Calculated properties

Task: estimate the r²SCAN molecular dynamics result for the recoil ejection of HfCl from the surface of aminated monoclinic HfO2(001), with 3.8 bridging NH2 and 3.8 bridging OH per nm², then modified (NH2 replaced by Cl: 0.9 per nm²) (17.14 eV recoil of HfCl as a whole along the outward surface normal, 5 Hf-O bonds to the surface, Hf 2.54 Å below the highest atom, 1.06 nm² cell, 0 K, single trajectory, departing fragment = kicked atoms plus any ligands still attached, minus any atoms that broke away) (remark: may be off, as the trajectory didn't conserve energy well).
Answer: decelerating force on the departing fragment at 281.8 fs 0.24 eV/Å, decelerating force on the departing fragment at 314.8 fs 0.09 eV/Å and decelerating force on the departing fragment at 347.8 fs 1.70 eV/Å